Compound & Case & Functional & m$_{Hirshfeld}$(Rh) [μB] & Total magnetization [μB] \\
\hline
one Rh atom on free-standing monolayer 1H-TaS2 with O in place of one S of the upper face & at its deepest site & rev-vdW-DF2 & 0.00 & 0 \\